Relaxed structures from a DFT study of atomic H adsorbed on Si-terminated tetragonal MoSi2(112) precovered with 6.5 CH3 per nm²

They can include metastable forms and reference structures, such as a clean host or a free molecule. Learned potentials proposed many of the starting structures, and made any amorphous part.

A slab (C8H25Mo24Si60), relaxed in rev-vdW-DF2 with the first 48 atoms held:
117
Lattice="12.8556 0 0 -3.222 9.6417 0 0 0 25" pbc="T T F"
Si 3.178 3.18 6
Si 9.606 3.18 6
Si -0.039 6.394 6
Si 6.389 6.394 6
Si 3.172 9.608 6
Si 9.6 9.608 6
Si 5.609 2.397 6.673
Si 12.036 2.397 6.673
Si 2.392 5.611 6.673
Si 8.82 5.611 6.673
Si -0.825 8.825 6.673
Si 5.603 8.825 6.673
Mo 1.581 1.583 7.321
Mo 8.009 1.583 7.321
Mo 4.793 4.797 7.321
Mo 11.22 4.797 7.321
Mo 1.576 8.011 7.321
Mo 8.004 8.011 7.321
Si 3.982 0.769 7.968
Si 10.41 0.769 7.968
Si 0.765 3.983 7.968
Si 7.193 3.983 7.968
Si 3.977 7.197 7.968
Si 10.404 7.197 7.968
Si 3.196 3.199 8.641
Si 9.624 3.199 8.641
Si -0.02 6.413 8.641
Si 6.407 6.413 8.641
Si 3.191 9.627 8.641
Si 9.619 9.627 8.641
Mo 5.597 2.385 9.289
Mo 12.024 2.385 9.289
Mo 2.38 5.599 9.289
Mo 8.808 5.599 9.289
Mo -0.836 8.813 9.289
Mo 5.591 8.813 9.289
Si 1.57 1.571 9.937
Si 7.997 1.571 9.937
Si 4.781 4.785 9.937
Si 11.209 4.785 9.937
Si 1.564 7.999 9.937
Si 7.992 7.999 9.937
Si 4 0.787 10.609
Si 10.428 0.787 10.609
Si 0.784 4.001 10.609
Si 7.212 4.001 10.609
Si 3.995 7.215 10.609
Si 10.423 7.215 10.609
Mo 3.189 9.634 11.25
Mo 9.614 9.605 11.216
Mo 3.195 3.206 11.266
Mo 9.628 3.196 11.262
Mo -0.031 6.407 11.281
Mo 6.423 6.416 11.296
Si 5.618 2.407 11.874
Si 12.036 2.352 11.907
Si 2.402 5.604 11.882
Si 5.615 8.839 11.883
Si -0.856 8.857 11.889
Si 8.801 5.603 12.011
Si -1.59 4.763 12.413
Si 7.997 1.569 12.723
Si 1.58 8.043 12.692
Si 8.073 8.07 12.67
Si 1.566 1.542 12.76
Si 4.759 4.787 12.75
Mo 4 0.805 13.119
Mo 0.776 4.008 13.148
Mo 3.98 7.235 13.109
Mo 10.428 0.805 13.156
Mo 7.191 3.955 13.161
Mo -2.337 7.215 13.176
Si 3.157 3.153 13.844
Si 0.067 6.402 13.841
Si 6.256 6.519 13.805
Si 3.133 9.595 13.826
Si 9.593 3.151 13.871
Si 9.404 9.244 14.396
Si -0.37 2.039 14.462
Si 5.657 2.351 14.489
Si 2.493 5.66 14.512
Si -0.633 8.816 14.494
Si 5.458 9.035 14.522
H 9.783 6.433 14.635
Si 10.9 5.116 14.728
H 7.496 4.449 15.089
C 7.097 5.529 15.197
H 7.986 6.073 15.545
H 6.361 5.452 16.012
C 8.967 8.855 16.231
C -0.097 2.3 16.349
H 8.643 7.806 16.305
C 5.654 2.371 16.397
C 2.504 5.615 16.421
C -0.408 8.77 16.393
C 5.352 8.98 16.432
H 0.111 3.357 16.549
C 11.009 5.143 16.629
H 0.671 8.644 16.587
H 8.155 9.494 16.598
H 0.793 1.724 16.651
H 2.513 0.093 16.832
H 8.691 0.354 16.845
H 4.987 1.591 16.794
H 6.674 2.199 16.778
H 5.307 3.347 16.772
H 1.842 4.839 16.833
H 3.531 5.424 16.77
H 2.195 6.599 16.809
H 6.153 8.352 16.849
H 4.382 8.569 16.751
H -0.96 7.96 16.891
H 9.836 8.984 16.892
H 11.909 1.974 16.965
H -0.852 5.449 16.981
H 10.272 5.878 16.989
H 10.766 4.16 17.054

A slab (C8H25Mo24Si60), relaxed in rev-vdW-DF2 with the first 48 atoms held:
117
Lattice="12.8556 0 0 -3.222 9.6417 0 0 0 25" pbc="T T F"
Si 3.178 3.18 6
Si 9.606 3.18 6
Si -0.039 6.394 6
Si 6.389 6.394 6
Si 3.172 9.608 6
Si 9.6 9.608 6
Si 5.609 2.397 6.673
Si 12.036 2.397 6.673
Si 2.392 5.611 6.673
Si 8.82 5.611 6.673
Si -0.825 8.825 6.673
Si 5.603 8.825 6.673
Mo 1.581 1.583 7.321
Mo 8.009 1.583 7.321
Mo 4.793 4.797 7.321
Mo 11.22 4.797 7.321
Mo 1.576 8.011 7.321
Mo 8.004 8.011 7.321
Si 3.982 0.769 7.968
Si 10.41 0.769 7.968
Si 0.765 3.983 7.968
Si 7.193 3.983 7.968
Si 3.977 7.197 7.968
Si 10.404 7.197 7.968
Si 3.196 3.199 8.641
Si 9.624 3.199 8.641
Si -0.02 6.413 8.641
Si 6.407 6.413 8.641
Si 3.191 9.627 8.641
Si 9.619 9.627 8.641
Mo 5.597 2.385 9.289
Mo 12.024 2.385 9.289
Mo 2.38 5.599 9.289
Mo 8.808 5.599 9.289
Mo -0.836 8.813 9.289
Mo 5.591 8.813 9.289
Si 1.57 1.571 9.937
Si 7.997 1.571 9.937
Si 4.781 4.785 9.937
Si 11.209 4.785 9.937
Si 1.564 7.999 9.937
Si 7.992 7.999 9.937
Si 4 0.787 10.609
Si 10.428 0.787 10.609
Si 0.784 4.001 10.609
Si 7.212 4.001 10.609
Si 3.995 7.215 10.609
Si 10.423 7.215 10.609
Mo 3.189 9.634 11.25
Mo 9.614 9.605 11.216
Mo 3.195 3.206 11.266
Mo 9.628 3.196 11.262
Mo -0.032 6.407 11.281
Mo 6.423 6.416 11.296
Si 5.618 2.407 11.874
Si 12.036 2.352 11.908
Si 2.401 5.604 11.882
Si 5.615 8.838 11.883
Si -0.856 8.857 11.889
Si 8.801 5.602 12.011
Si -1.59 4.763 12.413
Si 7.997 1.569 12.723
Si 1.58 8.043 12.692
Si 8.073 8.069 12.668
Si 1.566 1.543 12.761
Si 4.759 4.787 12.75
Mo 4 0.805 13.119
Mo 0.776 4.008 13.149
Mo 3.98 7.235 13.11
Mo 10.428 0.805 13.155
Mo 7.191 3.955 13.161
Mo -2.338 7.215 13.176
Si 3.157 3.154 13.845
Si 0.067 6.403 13.841
Si 6.256 6.517 13.805
Si 3.133 9.595 13.826
Si 9.593 3.151 13.871
Si 9.401 9.243 14.395
Si -0.373 2.039 14.463
Si 5.657 2.35 14.489
Si 2.494 5.659 14.512
Si -0.632 8.816 14.494
Si 5.459 9.036 14.522
H 9.784 6.435 14.636
Si 10.901 5.117 14.729
H 7.491 4.444 15.089
C 7.098 5.526 15.195
H 7.99 6.065 15.542
H 6.364 5.453 16.013
C 8.957 8.846 16.226
H 8.58 7.814 16.28
C -0.115 2.297 16.352
C 5.655 2.372 16.397
C 2.5 5.62 16.421
C -0.407 8.775 16.393
C 5.357 8.982 16.432
H 0.127 3.347 16.551
C 11.01 5.146 16.629
H 0.674 8.671 16.587
H 8.18 9.516 16.614
H 0.745 1.688 16.675
H 2.495 0.093 16.831
H 8.705 0.354 16.845
H 4.989 1.593 16.795
H 6.675 2.202 16.777
H 5.308 3.349 16.771
H 1.853 4.834 16.835
H 3.531 5.451 16.774
H 2.172 6.6 16.805
H 6.156 8.348 16.846
H 4.386 8.577 16.755
H -0.943 7.955 16.892
H 9.835 8.915 16.884
H 11.866 2.006 16.953
H -0.847 5.438 16.982
H 10.283 5.891 16.988
H 10.753 4.168 17.056

A slab (C8H25Mo24Si60), relaxed in rev-vdW-DF2 with the first 48 atoms held:
117
Lattice="12.8556 0 0 -3.222 9.6417 0 0 0 25" pbc="T T F"
Si 3.178 3.18 6
Si 9.606 3.18 6
Si -0.039 6.394 6
Si 6.389 6.394 6
Si 3.172 9.608 6
Si 9.6 9.608 6
Si 5.609 2.397 6.673
Si 12.036 2.397 6.673
Si 2.392 5.611 6.673
Si 8.82 5.611 6.673
Si -0.825 8.825 6.673
Si 5.603 8.825 6.673
Mo 1.581 1.583 7.321
Mo 8.009 1.583 7.321
Mo 4.793 4.797 7.321
Mo 11.22 4.797 7.321
Mo 1.576 8.011 7.321
Mo 8.004 8.011 7.321
Si 3.982 0.769 7.968
Si 10.41 0.769 7.968
Si 0.765 3.983 7.968
Si 7.193 3.983 7.968
Si 3.977 7.197 7.968
Si 10.404 7.197 7.968
Si 3.196 3.199 8.641
Si 9.624 3.199 8.641
Si -0.02 6.413 8.641
Si 6.407 6.413 8.641
Si 3.191 9.627 8.641
Si 9.619 9.627 8.641
Mo 5.597 2.385 9.289
Mo 12.024 2.385 9.289
Mo 2.38 5.599 9.289
Mo 8.808 5.599 9.289
Mo -0.836 8.813 9.289
Mo 5.591 8.813 9.289
Si 1.57 1.571 9.937
Si 7.997 1.571 9.937
Si 4.781 4.785 9.937
Si 11.209 4.785 9.937
Si 1.564 7.999 9.937
Si 7.992 7.999 9.937
Si 4 0.787 10.609
Si 10.428 0.787 10.609
Si 0.784 4.001 10.609
Si 7.212 4.001 10.609
Si 3.995 7.215 10.609
Si 10.423 7.215 10.609
Mo 9.634 3.182 11.248
Mo -0.03 6.425 11.231
Mo 6.4 6.409 11.23
Mo 3.204 9.623 11.227
Mo 12.829 0.004 11.252
Mo 3.209 3.21 11.311
Si 5.6 2.423 11.886
Si 12.051 2.39 11.875
Si 2.416 5.603 11.881
Si 8.797 5.637 11.861
Si -0.821 8.838 11.871
Si 5.628 8.805 11.88
Si 7.994 1.566 12.737
Si 11.203 4.787 12.744
Si 1.554 8.004 12.734
Si 1.578 1.593 12.756
Si 4.828 4.825 12.757
Si 7.901 7.886 12.961
Mo 4.024 0.789 13.113
Mo 0.784 4.039 13.106
Mo 7.253 4.01 13.121
Mo 4.004 7.237 13.117
Mo 10.421 7.223 13.113
Mo 10.443 0.8 13.227
Si 9.591 3.192 13.814
Si -0.122 6.424 13.797
Si 3.167 9.549 13.787
Si 9.586 9.59 13.8
Si 3.033 3.056 14.055
Si 6.255 6.228 14.274
Si 5.938 2.195 14.476
Si 11.961 2.651 14.493
Si 8.871 5.65 14.457
Si 2.194 5.923 14.468
Si 5.65 8.802 14.489
Si -0.856 8.943 14.488
H 10.155 0.607 14.923
C 3.089 3.107 15.99
C 5.954 5.86 16.146
C 9.172 5.66 16.344
H 3.404 2.126 16.369
C 6.184 2.1 16.376
C 11.971 2.594 16.399
H 2.084 3.35 16.361
H 3.789 3.867 16.361
H 6.227 4.819 16.356
H 4.899 6.021 16.399
C 2.052 6.193 16.363
C -0.884 8.897 16.398
C 5.501 8.968 16.383
H 10.246 5.47 16.502
H 1.929 7.278 16.52
H 8.465 0.372 16.61
H 7.266 2.175 16.573
H -0.005 2.026 16.743
H 1.947 0.213 16.776
H 5.809 1.15 16.787
H 11.065 2.116 16.8
H -0.802 3.617 16.8
H 1.182 5.67 16.788
H 6.56 6.504 16.798
H 8.943 6.655 16.758
H -1.52 8.082 16.773
H 4.726 8.31 16.799
H 0.136 8.768 16.792
H 5.694 2.925 16.909
H 8.587 4.901 16.882
H 2.951 5.877 16.909
H 6.465 8.752 16.87

A slab (C8H25Mo24Si60), relaxed in rev-vdW-DF2 with the first 48 atoms held:
117
Lattice="12.8556 0 0 -3.222 9.6417 0 0 0 25" pbc="T T F"
Si 3.178 3.18 6
Si 9.606 3.18 6
Si -0.039 6.394 6
Si 6.389 6.394 6
Si 3.172 9.608 6
Si 9.6 9.608 6
Si 5.609 2.397 6.673
Si 12.036 2.397 6.673
Si 2.392 5.611 6.673
Si 8.82 5.611 6.673
Si -0.825 8.825 6.673
Si 5.603 8.825 6.673
Mo 1.581 1.583 7.321
Mo 8.009 1.583 7.321
Mo 4.793 4.797 7.321
Mo 11.22 4.797 7.321
Mo 1.576 8.011 7.321
Mo 8.004 8.011 7.321
Si 3.982 0.769 7.968
Si 10.41 0.769 7.968
Si 0.765 3.983 7.968
Si 7.193 3.983 7.968
Si 3.977 7.197 7.968
Si 10.404 7.197 7.968
Si 3.196 3.199 8.641
Si 9.624 3.199 8.641
Si -0.02 6.413 8.641
Si 6.407 6.413 8.641
Si 3.191 9.627 8.641
Si 9.619 9.627 8.641
Mo 5.597 2.385 9.289
Mo 12.024 2.385 9.289
Mo 2.38 5.599 9.289
Mo 8.808 5.599 9.289
Mo -0.836 8.813 9.289
Mo 5.591 8.813 9.289
Si 1.57 1.571 9.937
Si 7.997 1.571 9.937
Si 4.781 4.785 9.937
Si 11.209 4.785 9.937
Si 1.564 7.999 9.937
Si 7.992 7.999 9.937
Si 4 0.787 10.609
Si 10.428 0.787 10.609
Si 0.784 4.001 10.609
Si 7.212 4.001 10.609
Si 3.995 7.215 10.609
Si 10.423 7.215 10.609
Mo 9.589 9.624 11.219
Mo 3.202 3.202 11.258
Mo 9.633 3.178 11.274
Mo -0.027 6.403 11.262
Mo 6.424 6.421 11.3
Mo 3.196 9.635 11.252
Si 5.613 2.407 11.871
Si 12.03 2.361 11.919
Si 2.401 5.606 11.876
Si 5.616 8.837 11.889
Si -0.858 8.852 11.881
Si 8.81 5.616 12.016
Si -1.555 4.757 12.524
Si 1.575 1.539 12.739
Si 7.985 1.583 12.72
Si 1.556 8.018 12.721
Si 8.094 8.064 12.711
Si 4.75 4.789 12.751
Mo 3.999 0.793 13.115
Mo 0.819 3.99 13.121
Mo -2.345 7.234 13.138
Mo 3.972 7.233 13.102
Mo 7.178 3.959 13.155
Mo 10.415 0.823 13.272
Si 3.164 3.143 13.838
Si 9.576 3.206 13.838
Si 0.005 6.359 13.834
Si 6.251 6.513 13.801
Si 3.127 9.6 13.82
Si 9.438 9.238 14.449
Si -0.339 2.037 14.461
Si 5.629 2.353 14.481
Si 2.42 5.7 14.497
Si -0.7 8.839 14.483
Si 5.445 8.994 14.525
Si 10.388 5.35 14.733
H 10.046 0.741 14.973
H 7.396 4.436 15.126
C 7.041 5.527 15.223
H 7.932 6.059 15.585
H 6.281 5.479 16.02
C -0.205 2.389 16.341
H 8.503 7.847 16.296
C 8.985 8.836 16.275
C 5.649 2.375 16.39
C 2.464 5.629 16.404
C -0.397 8.768 16.371
C 5.314 8.875 16.423
H -0.081 3.467 16.499
H 0.692 8.673 16.52
C 10.675 5.205 16.614
H 0.695 1.885 16.731
H 3.489 5.4 16.736
H 4.439 8.265 16.692
H 8.289 9.563 16.71
H 2.51 0.075 16.837
H 5.007 1.578 16.792
H 6.676 2.229 16.76
H 5.281 3.342 16.77
H 1.783 4.868 16.813
H 2.189 6.615 16.812
H 8.423 0.239 16.861
H 11.777 2.04 16.91
H -1.146 5.465 16.882
H -0.904 7.933 16.875
H 6.215 8.418 16.859
H 9.881 8.784 16.91
H 10.443 4.206 17.006
H 10.013 5.942 17.099

A slab (C8H25Mo24Si60), relaxed in rev-vdW-DF2 with the first 48 atoms held:
117
Lattice="12.8556 0 0 -3.222 9.6417 0 0 0 25" pbc="T T F"
Si 3.178 3.18 6
Si 9.606 3.18 6
Si -0.039 6.394 6
Si 6.389 6.394 6
Si 3.172 9.608 6
Si 9.6 9.608 6
Si 5.609 2.397 6.673
Si 12.036 2.397 6.673
Si 2.392 5.611 6.673
Si 8.82 5.611 6.673
Si -0.825 8.825 6.673
Si 5.603 8.825 6.673
Mo 1.581 1.583 7.321
Mo 8.009 1.583 7.321
Mo 4.793 4.797 7.321
Mo 11.22 4.797 7.321
Mo 1.576 8.011 7.321
Mo 8.004 8.011 7.321
Si 3.982 0.769 7.968
Si 10.41 0.769 7.968
Si 0.765 3.983 7.968
Si 7.193 3.983 7.968
Si 3.977 7.197 7.968
Si 10.404 7.197 7.968
Si 3.196 3.199 8.641
Si 9.624 3.199 8.641
Si -0.02 6.413 8.641
Si 6.407 6.413 8.641
Si 3.191 9.627 8.641
Si 9.619 9.627 8.641
Mo 5.597 2.385 9.289
Mo 12.024 2.385 9.289
Mo 2.38 5.599 9.289
Mo 8.808 5.599 9.289
Mo -0.836 8.813 9.289
Mo 5.591 8.813 9.289
Si 1.57 1.571 9.937
Si 7.997 1.571 9.937
Si 4.781 4.785 9.937
Si 11.209 4.785 9.937
Si 1.564 7.999 9.937
Si 7.992 7.999 9.937
Si 4 0.787 10.609
Si 10.428 0.787 10.609
Si 0.784 4.001 10.609
Si 7.212 4.001 10.609
Si 3.995 7.215 10.609
Si 10.423 7.215 10.609
Mo 3.187 3.188 11.22
Mo 9.618 3.215 11.232
Mo -0.032 6.414 11.238
Mo 6.425 6.426 11.241
Mo 3.195 9.623 11.241
Mo -3.21 9.622 11.336
Si -0.794 2.386 11.889
Si 5.584 2.425 11.865
Si 2.424 5.585 11.866
Si 8.819 5.621 11.875
Si -0.835 8.848 11.905
Si 5.615 8.828 11.871
Si 1.642 1.627 12.728
Si 7.984 1.564 12.748
Si 11.205 4.778 12.725
Si 1.579 7.986 12.738
Si 7.987 8.021 12.746
Si 4.681 4.675 12.98
Mo 4.049 0.802 13.12
Mo 10.424 0.816 13.11
Mo 0.801 4.027 13.124
Mo 7.203 4.011 13.109
Mo 4.007 7.214 13.113
Mo -2.401 7.202 13.221
Si 9.516 3.19 13.792
Si -0.008 6.322 13.798
Si 6.349 6.382 13.795
Si 3.179 9.57 13.825
Si 9.449 9.502 14.029
Si 3.033 2.994 14.298
Si 5.691 2.397 14.457
Si 11.805 2.78 14.479
Si 2.52 5.572 14.456
Si 8.788 5.684 14.487
Si -0.371 8.608 14.492
Si 5.599 8.91 14.482
H 10.246 6.987 14.936
C 0.03 0.078 15.936
H 0.759 0.853 16.204
C 2.763 2.703 16.187
C 5.992 2.375 16.345
C 2.552 5.874 16.341
H 11.909 0.363 16.352
H 2.956 1.649 16.427
C 11.687 3.088 16.368
C 8.662 5.632 16.383
C -0.162 8.476 16.389
H -2.873 8.764 16.371
C 5.635 8.874 16.39
H 7.065 2.176 16.5
H 1.737 2.967 16.474
H -1.27 4.178 16.502
H 2.416 6.954 16.505
H 0.919 8.513 16.6
H 7.892 4.913 16.698
H 3.545 5.603 16.736
H 6.635 8.563 16.733
H 8.664 0.244 16.781
H 10.814 2.589 16.817
H 3.447 3.312 16.794
H 5.77 3.363 16.78
H 9.627 5.347 16.831
H 8.395 6.632 16.762
H -0.574 7.534 16.783
H 4.887 8.181 16.8
H 5.402 1.609 16.868
H -0.266 2.768 16.907
H 1.779 5.322 16.894
H -0.631 9.313 16.922
